YCuTe₂O₈ in P-1, no. 2, keeping the YCuW₂O₈ lattice
functional: AM05
electronic density of states near the Fermi level (within about 0.4 eV): 0.216 states/eV per atom

MgZn₅Te₆ in P-31m, no. 162
functional: r2SCAN+SOC
electronic density of states near the Fermi level (within about 0.4 eV): 0.254 states/eV per atom

Ta₂Sn₂S₇Se in P3m1, no. 156, uniaxially strained by +1.5% along [11-20], zero transverse strain
functional: rVV10
electronic density of states near the Fermi level (within about 0.4 eV): 0.361 states/eV per atom
strain energy per atom: 2.007 meV per atom
applied uniaxial stress (σ > 0 for tension): 1.869 GPa

Mo₂WRu₃Ni₆ in C2/m, no. 12, -3.6% biaxial strain in (001), no Poisson relaxation
functional: vdW-DF2
electronic density of states near the Fermi level (within about 0.4 eV): 0.927 states/eV per atom
strain energy per atom: 63.35 meV per atom
average in-plane stress (tensile positive): -22.30 GPa

NbPt₃Zn₂ in P4/mmm, no. 123
functional: GGA-PBEsol
electronic density of states near the Fermi level (within about 0.4 eV): 0.374 states/eV per atom
highest phonon frequency at q = 0 for the cell used in the calculation: 242.9 cm^-1

hexagonal tantalum diboride
functional: r²SCAN
electronic density of states near the Fermi level (within about 0.4 eV): 0.326 states/eV per atom
direction-averaged Drude plasma frequency: 9.340 eV
in-plane Drude plasma frequency: 9.196 eV
ωp ∥ c: 9.622 eV
direction-averaged ρλ: 5.746 10⁻¹⁶ Ω m²
in-plane ρ0 × λ (⊥ c): 5.852 10⁻¹⁶ Ω m²

IrSiGe in Pmn2₁, no. 31
functional: r²SCAN
electronic density of states near the Fermi level (within about 0.4 eV): 0.354 states/eV per atom
highest phonon frequency at q = 0 for the cell used in the calculation: 436.8 cm^-1
energy of mixing ΔE_mix (reference states: IrGe₂ and IrSi₂, both in space group Pnnm): -12.02 meV per atom

MgIn₃Sc₄Ni₂ in Amm2, no. 38
functional: GGA-PBEsol
electronic density of states near the Fermi level (within about 0.4 eV): 0.741 states/eV per atom
highest phonon frequency at q = 0 for the cell used in the calculation: 238.3 cm^-1
energy of mixing ΔE_mix (reference states: Mg₂Sc₂Ni and In₂Sc₂Ni, both in space group I4/mmm): -45.91 meV per atom

HfMoN₂ in P312, no. 149
functional: r²SCAN
electronic density of states near the Fermi level (within about 0.4 eV): 0.309 states/eV per atom

Zn₂Y₆Ga₃Si in I4mm, no. 107, keeping the Mg₂Y₆Ga₃Si lattice
functional: HSE
electronic density of states near the Fermi level (within about 0.4 eV): 0.439 states/eV per atom

In₂Al₅N₄As₃ in Cm, no. 8
functional: r2SCAN+SOC
electronic density of states near the Fermi level (within about 0.4 eV): 0.072 states/eV per atom

Zr₃Sc₃Ru₂Pd₄ in I4/mmm, no. 139, (110) biaxial strain, ε = +1.6%
functional: GGA-PBEsol
electronic density of states near the Fermi level (within about 0.4 eV): 0.696 states/eV per atom
average in-plane stress (tensile positive): 3.502 GPa